1. HgMgRb2F6 (space group No. 225): vdW-DF-cx electron effective mass 0.56 m₀
2. plutonium(III) fluoride (space group No. 194), uniaxial strain ∥ [11-20]: +2.4%, transverse dimensions constant: HSE largest local spin magnetic moment μ_spin 4.454 Bohr magnetons
3. Ge3Sn2SiN8 (space group No. 6): PET-MAD-S 1.6 (machine-learned potential) V/N 13.3 A^3/atom
4. AgS2TaO7 (space group No. 63), -0.8% equibiaxial strain in (100): r²SCAN+D3(BJ) V/N 13.4 A^3/atom